Within DFT-PBE, HfSi8Ti3Zr4 (space group #6) (under biaxial strain of -0.75% in the (001) plane) is found to have a volume of 16.5 Å³ per atom. Within GFN1-xTB (tight binding), AlAs5Ga4 (space group #119) (remark: without LO-TO splitting) is found to have a top optical phonon of 337 cm⁻¹.